Computed values

Formula; Symmetry; Case; Theory; Remark; Aluminum-27 A-tensor principal value closest to zero [MHz]; Intermediate-magnitude principal component of A(²⁷Al) [MHz]; ²⁷Al principal hyperfine constant Aii (largest in magnitude) [MHz]
wurtzite AlN; P63mc; vacancy of N, charge 0, spin 1/2, about Cs symmetry, nucleus: Al with 4 N at 1.88 to 1.89 Å, 3.05 Å from the atom with the most spin; hybrid DFT (HSE06); the isotropic part lacks core polarization; 18.4; 18.6; 23.5
alpha-Al2O3; R-3c, #167; O vacancy complexed with C on the Al site (V_O–C_Al), charge 0, spin 1/2, about C1 symmetry, nucleus: Al with 6 O at 1.81 to 2.03 Å, 2.4 Å from the atom with the most spin; hybrid DFT (HSE06); "this charge is never the stable one; the isotropic part lacks core polarization"; 17.8; 18.1; 21.5